According to r2SCAN, CsKVF2Br4 in I-4m2 has a heat of formation of -2.15 eV atom⁻¹.
At the OFR2 level, Bi6O8S in R-3 (remark: doubtful: it includes the strain energy of another functional's geometry) shows a heat of formation of -1.15 eV atom⁻¹.
According to PBEsol, YZrFe2CGe2 in Cm has a heat of formation of -0.66 eV atom⁻¹.
At the vdW-DF3-opt1 level, CaCu₂S₃SeSi in #8 shows a heat of formation of -0.91 eV atom⁻¹.